Simulation summary

m-HfO<sub>2</sub>, H<sub>i</sub>–Ca<sub>Hf</sub> pair, charge 0, spin 1/2, about C1 symmetry, nucleus: Ca with 1 H at 2.18 Å and 7 O at 2.21 to 2.48 Å, part of the defect, 2.48 Å from the atom with the most spin; DD-PBE0 on HSE06 geometries (remark: this charge is never the stable one; the isotropic part lacks core polarization); A<sub>iso</sub>(⁴³Ca) -0.18 MHz; anisotropic ⁴³Ca hyperfine constant b (A∥ = a + 2b) -1.22 MHz
MoCl<sub>5</sub> on Ge(100)(2×1) with a single OH and a single H on each dimer, the OH groups aligned on one side of the row, non-dissociative adsorption, θ = 0.78 nm⁻²; rev-vdW-DF2//r²SCAN+rVV10 (remark: not checked against measurements; a bond of the surface opens); adsorption energy (negative if bound) -1.83 eV
one Co atom coadsorbed with 0.25 monolayer of N on Ru(0001); RPBE (remark: the same calculation in r2SCAN+rVV10 missed its lab check on metal adatoms; the added element's arrangement is assumed); adsorption energy relative to the free atom (negative = bound) -3.172 eV
rutile O<sub>2</sub>Sn (space group P4<sub>2</sub>/mnm), Zn<sub>Sn</sub>, charge 0, spin 1, about C2v symmetry, nucleus: Zn with 4 O at 1.98 to 2.08 Å, part of the defect, 2.32 Å from the atom with the most spin; DD-PBE0 on HSE06 geometries (remark: a lower, rearranged state exists; the isotropic part lacks core polarization); ⁶⁷Zn isotropic hyperfine interaction A<sub>iso</sub> -3.96 MHz; axial hyperfine parameter b(⁶⁷Zn) (where A∥ = a + 2b) 0.12 MHz
the reaction SiHF* → SiF* + H* on Si-terminated ZrSi2(021) (axes c < a < b); RPBE//rev-vdW-DF2 (remark: the barrier may be too low, as DFT didn't follow the whole path); E<sub>a</sub> from the adsorbed reactant 0.21 eV
hydroxylated (0001) surface of α-Al<sub>2</sub>O<sub>3</sub> with a bridging OH density of 15.3 nm⁻², N atom (in a molecule with no bond to the surface; bonded to C and W; one of 2 alike) of intact adsorbed W(NtBu)2(NMe2)2, coverage = 0.73/nm2; PBEsol ΔSCF on r²SCAN+rVV10 geometries (remark: not checked against measurements); core-level N 1s binding-energy shift (relative to N bonded to C and W in gaseous W(NtBu)2(NMe2)2) -0.66 eV
Hf<sub>0.5</sub>Zr<sub>0.5</sub>O<sub>2</sub>/SiO<sub>2</sub> gate stack on Si(001), O atom (bonded to 1 Si at 1.63 Å and 1 Hf at 1.97 Å with an angle of 142°; 0.8 Å from the defect's centre; 0.8 Å into the amorphous SiO2 from the SiO2/Hf0.5Zr0.5O2 interface nearest the channel's lower face) at an O vacancy (charge 0; 0.8 Å into the amorphous SiO2 from the SiO2/Hf0.5Zr0.5O2 interface nearest the channel's lower face) in a stack; PBEsol ΔSCF on HSE06 geometries (remark: atoms' shifts narrowly missed their lab check; one small model of the interface; atoms move off their sites); ΔE<sub>B</sub>(O 1s) relative to the average inside the defect-free amorphous SiO<sub>2</sub> on the upper channel surface -1.02 eV; initial-state (ground-state) contribution to the O 1s CLS vs. the mean line in defect-free amorphous SiO<sub>2</sub> on the upper face of the channel -0.23 eV; final-state (screening) part of the O 1s shift relative to the mean line inside the amorphous SiO<sub>2</sub> on the channel's upper face without the defect -0.79 eV
clean Si(001)-2×1 whose outermost atomic layer is As, neutral Ga atom on Si's site, surface supercell of 2.36 nm²; rev-vdW-DF2//r²SCAN+rVV10 (remark: r2SCAN+rVV10 missed its lab check); segregation energy from layer 9 to layer 2, negative if favorable -0.38 eV; ΔE<sub>seg</sub> (L9 → L3, trough site between dimer rows), <0 favourable -0.21 eV; fourth-layer segregation energy between the dimer rows, referenced to the ninth layer, negative if favourable -0.11 eV; layer-9-to-layer-4 segregation energy, beneath-dimer-row position, negative values favour segregation 0.14 eV; E(layer 6) − E(layer 9) -0.01 eV
SiH<sub>3</sub>CH<sub>2</sub>CHCH<sub>2</sub> adsorbed on the Co/Si-terminated CoSi<sub>2</sub>(110) surface; optB88-vdW//rev-vdW-DF2 (remark: the same calculation in rev-vdW-DF2 missed its lab check on binding energies); ΔG<sub>ads</sub> (harmonic approximation, 200 °C, 10 Pa) -0.08 eV; ΔG<sub>ads</sub> (harmonic approximation, 300 °C, 10 Pa) 0.21 eV; ΔG<sub>ads</sub> (harmonic approximation, 400 °C, 10 Pa) 0.49 eV
amorphous HfO2 on amorphous Al2O3, O atom (bonded to 3 Hf at 2.04 to 2.16 Å; 5.1 Å from the defect's centre; 5.8 Å into the amorphous HfO2 from the other interface) at an O vacancy (charge -2; spin moment 2 μB; 5.1 Å into the amorphous HfO2 from the interface) in a stack; PBEsol ΔSCF on HSE06 geometries (remark: atoms' shifts narrowly missed their lab check; one small model of the interface; the mean of any spin-split line; includes a wider rearrangement of the stack); O 1s CLS vs. mean BE inside defect-free a-HfO<sub>2</sub> -0.65 eV
CuAu-type As<sub>2</sub>GaIn, V<sub>In</sub>–Si<sub>In</sub> pair, In and Ga in alternate (001) planes (the real alloy is mostly random), charge -2, atom: As with 2 Ga at 2.45 Å and 1 In at 2.61 Å, 2.2 Å from the defect; r2SCAN; ground-state q<sub>Bader</sub>(As) -0.54 e; shift in the QTAIM atomic charge of As from its value in the defect-free crystal 0.15 e
tetragonal NW<sub>2</sub> (space group I4<sub>1</sub>/amd), freestanding 0.43 nm (100) film, conduction along [010] at 300 K, 2 atomic planes thick; r2SCAN (remark: not checked against measurements); ballistic conductance per unit width for a Fermi level shift of -0.2 eV 6.37 G₀/nm; ballistic conductance per unit width for a Fermi level shift of -0.1 eV 6.26 G₀/nm; ballistic conductance per unit width for a Fermi level shift of +0.1 eV 5.70 G₀/nm; ballistic conductance per unit width for a Fermi level shift of +0.2 eV 3.98 G₀/nm
amorphous In-Ga-Zn-O (In:Ga:Zn = 1:1:2), Zn atom (with a share of the trapped electrons; neighbours O at 1.97 and 2.09 Å; nearest metal Ga at 2.42 Å; 1.5 Å from the defect) at an O vacancy with one H 3.4 Å away (charge -1; as H on metal; the missing O was bonded to 1 Ga and 3 Zn; the metals nearest to the vacant site are Zn at 1.5 Å, Ga at 1.6 Å, Zn at 2.8 Å, Zn at 3.3 Å and Zn at 3.4 Å); r2SCAN (remark: not checked against measurements; a learned potential made the glass; metals trap two of the electrons, and in HSE06 such forms are almost never as stable as charge +1; without the cell's charged background, about 0.2 eV higher per unit of positive charge; with the core hole its sign may differ); initial-state contribution to the Zn 1s binding energy shift from the average over Zn atoms in the defect-free film 1.14 eV; initial-state ΔBE(Zn 1s) vs. the same atom without the defect 1.04 eV
amorphous In-Ga-Zn-O (In:Ga:Zn = 1:4:1), O atom (neighbours Ga at 1.86 Å (which has 4 O), In at 2.05 Å (5 O), In at 2.16 Å (5 O)), pristine structure from quench run 7, 1 eV line broadening, absolute energy scale set by the measured peak of ZnO; LAK with a full core hole on r²SCAN geometries (remark: not checked against measurements; a learned potential made the glass); O K-edge XANES peak height (absolute cross section, peak 1 of 4) 0.80 Mb; O K-edge XAS intensity at the top of peak 2 of 4 (as a cross section) 1.05 Mb; maximum cross-section of the 3rd of 4 peaks in the O K-edge absorption spectrum 0.81 Mb; maximum cross-section of the 4th of 4 peaks in the O K-edge absorption spectrum 0.47 Mb
α-quartz SiO2 (space group P3221), S on O's site next to Zr on Si's site, net spin 1 μB at charge +3 and 0 μB at charge +2, in a metastable form at charge +3; r2SCAN (remark: it has rearranged away from the named sites; an unsure charge correction; one charge would lose its carrier to a band; such barriers missed their lab check, and real ones can be far lower); classical barrier to hole trapping by the defect in charge state +2, from configuration-coordinate curves 0.75 eV
Zn<sub>2</sub>SnO<sub>4</sub> (P<sub>4122</sub>) with In replacing 6.25% of the Zn atoms, i.e. 1.5×10²¹ In atoms per cm³, neutral dopant in a periodic supercell, site coordinated by 6 O, undoped r2SCAN lattice parameters, site symmetry 2, without SOC; HSE06 on r²SCAN geometries (remark: not checked against measurements; another form is close in energy, and other methods may prefer it); ratio of doped to pristine band group velocity at the Fermi level, with supercell folding corrected for 1.03; spectral weight of the unfolded band at the Fermi surface 99 %; In-projected weight of the band at E<sub>F</sub> 3.1 %; contribution of the replaced host atom to the band at the Fermi surface before doping 1.1 %
rock-salt MgO, Ti<sub>Mg</sub>–Sc<sub>Mg</sub> pair, charge +1, spin 1, about C2v symmetry, nucleus: O with 5 Mg at 2.08 to 2.12 Å and 1 Ti at 2.16 Å, 2.16 Å from the atom with the most spin, mean of 2 alike; HSE06; ¹⁷O A<sub>iso</sub> 0.98 MHz; electron–nuclear dipolar coupling constant T for ¹⁷O (A∥ = A<sub>iso</sub> + 2T) -1.14 MHz; atomic spin population (Voronoi partitioning) 0.037 electrons; PAW-sphere p spin population of the atom 0.009 electrons
amorphous In-Ga-Zn-O (In:Ga:Zn = 3:2:1), H atom (of a hydroxyl; nearest O at 0.983 and 1.81 Å; its O has Ga at 2.04 Å (which has 5 O), In at 2.19 Å (6 O), In at 2.27 Å (4 O)) at interstitial H (charge -1; as a hydroxyl; nearest metals Ga at 2.5 Å, Ga at 2.6 Å, Ga at 2.6 Å, In at 2.8 Å and In at 2.8 Å); LAK on r²SCAN geometries (remark: such values missed their lab check, which had only other elements; a learned potential made the glass; it may ionize in a larger cell; metals trap two of the electrons, and in HSE06 such forms are almost never as stable as charge +1; includes a lasting rearrangement of the glass); ²H NMR quadrupolar coupling parameter C_Q 0.234 MHz; quadrupolar asymmetry parameter η<sub>Q</sub> 0.04
single Cu adatom on Al(111) with 0.25 ML Ni substituted into the top layer; r²SCAN+rVV10 (remark: this method missed its lab check on metal adatoms; the clean slab's structure differs between functionals; the added element's arrangement is assumed; one such structure, met by chance); E<sub>ad</sub> from the free atom, after surface incorporation or rearrangement -5.429 eV
bare NiAl(110), Ta atom (in a molecule with no bond to the surface; bonded to 5 N) of intact adsorbed Ta(NMe2)5, coverage 1.08 per nm²; r²SCAN on r²SCAN+rVV10 geometries; Bader atomic charge q(Ta) in the electronic ground state 2.55 e
amorphous In-Ga-Zn oxide (In:Ga:Zn = 2:1:3), O atom (of those within 4 Å) whose 1s level changes most at an O vacancy holding two H (charge 0); r2SCAN (remark: such values missed their lab check; a learned potential made the glass); 7-site mean of the magnitude of C_Q = eQV_zz/h for O-17 3.04 MHz; smallest absolute ¹⁷O NQCC (C_Q) of 7 oxygen sites 1.27 MHz; ¹⁷O C_Q magnitude (max of 7 sites) 4.25 MHz; SD (1σ) of abs(C_Q) for ¹⁷O over 7 sites 0.99 MHz
amorphous gallium-zinc oxide (5:1 Ga:Zn), O atom (bonded to 3 Ga; 3.11 Å from the defect) at interstitial H (charge -1; as a hydroxyl; nearest metals Ga at 2.4 Å, Ga at 2.6 Å, Ga at 2.7 Å, Zn at 3.0 Å and Ga at 3.2 Å); LAK on r²SCAN geometries (remark: such values missed their lab check; a learned potential made the glass; metals trap two of the electrons); ¹⁷O NMR quadrupolar coupling parameter C_Q 4.52 MHz
beta-N<sub>4</sub>Si<sub>3</sub>, V<sub>N</sub>–Al<sub>Si</sub> pair, N site, CN = 3 (Si), d<sub>avg</sub> = 1.73 Å, M = 1 μB (q = +1), 0 μB (q = 0); HISS + one-dimensional multiphonon theory with HSE06 coupling (remark: one charge is never the lowest (negative U); the carrier changes its orbital on the way; from an extrapolated curve; such values missed their lab check badly, and real capture can be far faster); hole trapping cross-section at room temperature, direct multiphonon mechanism, trap charge 0 before capture 2.6e-16 cm²
cubic Au (space group Fm-3m), B<sub>i</sub>, in equilibrium with B<sub>2</sub>H<sub>6</sub> and H<sub>2</sub> at 1 bar each, compound phases excluded; r²SCAN+rVV10 on rescaled r²SCAN geometries (remark: the same calculation in r2SCAN missed its lab check on heats of solution); log10 of the boron solubility (atoms per host atom) at 100 °C -17.7; log10 of the boron solubility (atoms per host atom) at 400 °C -7.4; log10 of the boron solubility (atoms per host atom) at 800 °C -2.5